Computed values

CrOCl, sheet by DFT-HSE06 => computed band gap 3.5 eV